Calculated properties

SrPd2Si2 [I4/mmm, tetragonal] / PBEsol / net magnetic moment μ 0.00 μB per atom
Nb6RhIn [Pm-3] / r²SCAN / net magnetic moment μ 0.00 μB per atom
TlInSiTe4 [I-4, tetragonal] / r²SCAN / net magnetic moment μ 0.00 μB per atom
TaNCl [P21/m, monoclinic] / r²SCAN+rVV10 / net magnetic moment μ 0.00 μB per atom
Ca3In4N3 [I4/mmm, tetragonal] / r²SCAN+rVV10 / net magnetic moment μ 0.00 μB per atom
LaB3C3 [Amm2] / r²SCAN / net magnetic moment μ 0.00 μB per atom
LaLuBiO2 [Imma, orthorhombic] / r²SCAN+rVV10 / net magnetic moment μ 0.00 μB per atom
CaGeP2 [I-42d, tetragonal] / r²SCAN / net magnetic moment μ 0.00 μB per atom
Ba2PbZrO6 [R32, rhombohedral] / r²SCAN / net magnetic moment μ 0.00 μB per atom
InTeBr [P3m1] / r²SCAN+rVV10 / net magnetic moment μ 0.00 μB per atom
YPaIr2Ge4 [Immm, orthorhombic] / PBEsol / net magnetic moment μ 0.00 μB per atom
BaGe2As2 [P42mc] / r²SCAN / net magnetic moment μ 0.00 μB per atom
Nb2CI2 [P-3m1, trigonal] / r²SCAN+rVV10 / net magnetic moment μ 0.00 μB per atom
Y2Pt2In [P4/mbm] / r²SCAN / net magnetic moment μ 0.00 μB per atom
RaSrSb [I4/mmm] / r²SCAN+rVV10 / net magnetic moment μ 0.00 μB per atom
CrSiSe3 [P312, trigonal] / r²SCAN+rVV10 / net magnetic moment μ 0.60 μB per atom